Computed values

| crystal | symmetry | theory | result |
|---|---|---|---|
| Cs3NaCr2Br9 | P-3m1 | r²SCAN+U+rVV10 | μ_0M 0.18 T |
| KPbVCl6 | P312 | r²SCAN+U+rVV10 | μ_0M 0.088 T |
| MnIr5 | Cmmm | r2SCAN meta-GGA | μ_0M 0.29 T; spin polarization of the density of states at the Fermi level 20 % |
| FeRhPtZn | F-43m | r2SCAN meta-GGA | μ_0M 0.92 T; spin polarization of the density of states at the Fermi level -70 % |
| NaNpI4 | C2/m | r²SCAN+rVV10 | μ_0M 0.19 T |
| EuCrO4(OH) | P21/c | r2SCAN meta-GGA | μ_0M 0.70 T |
| Mn5TiO12 | C2/m | r²SCAN+U+rVV10 | μ_0M 0.92 T |
| Y5Si3 | I4/mcm | r2SCAN meta-GGA | μ_0M 0.17 T; spin polarization of the density of states at the Fermi level 47 % |
| Sr6Ga2Al | Immm | r2SCAN meta-GGA | μ_0M 0.015 T; spin polarization of the density of states at the Fermi level 7 % |
| K2PuBr6 | C2/m | r²SCAN+rVV10 | μ_0M 0.15 T |
| CoPt12In3 | P4/mmm | r2SCAN meta-GGA | μ_0M 0.16 T; spin polarization of the density of states at the Fermi level 0.0 % |
| Zr2Cr4Co3C3 | C2/c | r2SCAN meta-GGA | μ_0M 0.76 T; spin polarization of the density of states at the Fermi level 3 % |
| LiCr3Cl8 | R-3m | r²SCAN+U+rVV10 | μ_0M 0.50 T; spin polarization of the density of states at the Fermi level 100 % |
| Mn4Ni4GeSi3 | Pm | r2SCAN meta-GGA | μ_0M 0.98 T; spin polarization of the density of states at the Fermi level -24 % |
| Ce3WO6Cl3 | P63/m | r²SCAN+U | μ_0M 0.17 T |
| NaMnF4 | P21/c | r²SCAN+U | μ_0M 0.60 T |